Computed values

With r2SCAN+D4, we obtain for Fr2KSbH2F4 (#139) a mean atomic volume of 22 Å3/atom.

Calculations on Ga5NAs4 (#119) with GFN1-xTB (tight binding) yield a mean atomic volume of 21 Å3/atom.

Calculations on HgTlAlSeTe3 (#1) with HSE yield a mean atomic volume of 33 Å3/atom.

With r2SCAN+rVV10, we obtain for Fe4Ga3 (I4/mmm) a mean atomic volume of 13 Å3/atom.

With AM05, we obtain for MgNbNi2 (P4/mmm) a mean atomic volume of 14 Å3/atom.

With GGA-PBEsol, we obtain for CuAlSnSe4 (I-4) (-2% biaxial strain in the (001) plane) a mean atomic volume of 24 Å3/atom.

Calculations on HfMoInN (#164) with r2SCAN+D3(BJ)-ATM yield a mean atomic volume of 16 Å3/atom.

With PET-OMat-S (machine-learned potential), we obtain for ZrCoZnIn (F-43m) a mean atomic volume of 17 Å3/atom.

With SevenNet-l3i5 (machine-learned potential), we obtain for Co2NiSi6 (#164) a mean atomic volume of 13 Å3/atom.

Calculations on KInO2 (Pna21) with r2SCAN+rVV10 yield a mean atomic volume of 17 Å3/atom.

Calculations on Al4GeO8 (C2/m) (-2% uniaxial strain along [100]) with GGA-PBEsol yield a mean atomic volume of 10 Å3/atom.

Calculations on TiNbCN (P-3m1) with GGA-PBEsol yield a mean atomic volume of 11 Å3/atom.